{"formula": "fcc scandium", "case": "substitutional hafnium impurity, 1 in 27", "xc": "PET-MAD-S 1.6 (machine-learned potential)", "substitution energy E_sub [eV]": 0.23}